Simulation summary

Calculations on the (11-20) Y4CuZn2Ga surface in R-3m (t_film = 9.9 Å) with HSE03 (remark: doubtful: it includes the strain energy of another functional's geometry) yield a surface energy γ of 1.12 J/m2.
Calculations on Ba2Au4SiGeS4Se4 in P2 with DFT (PBEsol) yield a photon energy at which the absorption coefficient reaches 10 μm⁻¹ of 2.199 eV, a spectral reflectance at 589 nm of 31.83 %, a refractive index at 589 nm of 3.538, an Im(ñ) at 589 nm of 0.408, a refractive index at 193 nm of 1.878 and an Im(ñ) at 193 nm of 1.968.
Calculations on Cs2YbBr3Cl in Immm with hybrid DFT (HSE06) (remark: doubtful) yield a harmonic average of the effective mass of holes over crystal directions of 2.481 m_e.
With DFT (PBEsol), we obtain for the (110) Y5RuIr4 surface in P4/mmm (t_film = 9.6 Å) (remark: doubtful) a density of states within about 0.2 eV of the Fermi energy of 0.592 states/eV per atom.
Calculations on the (110) surface of YAg2Al in Fm-3m (4.8 Å film) with DFT-LDA yield a calculated bandgap energy of 0.00 eV.
Calculations on the point defect Zr_I[0] (site 2 of 2) in ZrRuI6 in P31m (24-atom host supercell, chemical potentials taken from the elemental phases) with DFT (r2SCAN) (remark: doubtful: it includes the strain energy of another functional's geometry) yield an E_f of 2.81 eV.
Calculations on the point defect As_V in D022 vanadium trialuminide (1/9 substitution) with DFT (r2SCAN) yield a density of states within about 0.4 eV of the Fermi energy of 0.312 states/eV per atom.
Calculations on the (001) Nb5Ru6Pt surface in Immm (t_film = 19.0 Å) with DFT (r2SCAN) yield a mean NN distance of 2.623 angstrom, a vertical distance between the film's topmost and bottommost nuclei of 17.53 angstrom and a min. internuclear distance of 2.472 angstrom.